First-principles data

RPBE run on Si diffusion in bulk bcc Mo (remark: the same calculation in r2SCAN missed its lab check) finished: migration energy of the Si–vacancy pair on Mo sites = 1.19 eV